1. Pt6ZnSb [P4/mmm, #123]: r2SCAN meta-GGA nearest neighbours (Pt–Pt) 2.75 Å, nearest neighbours (Pt–Zn) 2.75 Å, nearest neighbours (Pt–Sb) 2.80 Å
2. Ca2CrReO6 [P21/c, #14]: r²SCAN+U nearest neighbours (Re–O) 1.93 Å, nearest neighbours (Cr–O) 1.97 Å, nearest neighbours (Ca–O) 2.34 Å